DFT results

D03 AlCu3, Al-site Bi, 1 out of 8; SCAN+rVV10 (remark: doubtful: it includes the strain energy of another functional's geometry); ΔE_sub: 2.83 eV